Computed values

At the r2SCAN level, orthorhombic La₃LuNi₄Sn₂ (space group Amm2) shows a ΔH_f of -0.53 eV atom⁻¹. According to HSE06+D3(BJ), β-oxygen (space group R3̄m) has a net magnetization of 1.00 μB per atom. According to PBEsol, trigonal PbMg₇S₆Se₂ (space group P3m1) has a calculated electronic band gap of 1.54 eV. According to PBEsol, Ru2Si3 (space group P-3m1) has a ΔH_f of -0.44 eV atom⁻¹. According to PET-OMat-S (machine-learned potential), Ta3W3Mo2 (space group Immm) (+2.4% uniaxial strain along [001]) has an energy relative to the unstrained structure of 6.551 meV per atom and a uniaxial stress (tension positive) of 5.277 GPa. At the PBEsol level, monoclinic TiAl₅TaCr₂ (space group Cm) shows a D(E) averaged from about 0.2 eV below to about 0.2 eV above E_F of 0.606 states/eV per atom. At the PBEsol level, tetragonal ZrNbMn₂ (space group P4/mmm) shows a D(E) averaged from about 0.2 eV below to about 0.2 eV above E_F of 0.821 states/eV per atom, a near-E_F spin polarization of -19.03 % and a maximum site-projected spin moment of 0.284 μ_B. According to PBEsol, monoclinic ordered In₀.₇₅Al₀.₂₅As (space group Cm) (P1-ordered, unlike-pair fraction 46%) has a ΔH_f of -0.24 eV atom⁻¹.